DFT results

Q: What does HISS give for C_Si in the vicinity of the SiO2/Si3N4 heterointerface (interface 2, depth 1.8 Å into a-SiO2, CN(N) = 1, CN(O) = 3) (remark: one site in one model; a metastable level in HSE06; includes a wider rearrangement of the stack; its depth differs with its charge; the same calculation in HSE06 missed its lab check)?
A: The transition level above valence band of amorphous Si3N4 (-1/-2) is 3.52 eV.